First-principles data

HSE06 predicts that near-interfacial O_i defect in an a-HfO2/a-SiO2 stack (depth of 4.0 Å in amorphous SiO2 from interface 1, 2 O neighbor(s) in charge state +2, 3 Hf neighbor(s) in charge state -2) (remark: one site in one model; its depth differs with its charge; this method missed its lab check) has a transition level above valence band of amorphous HfO2 (+2/+1) of 0.82 eV, a transition level below conduction band of amorphous HfO2 (+2/+1) of 4.73 eV, a transition level above valence band of amorphous SiO2 (+2/+1) of 1.61 eV and a transition level below conduction band of amorphous SiO2 (+2/+1) of 5.86 eV.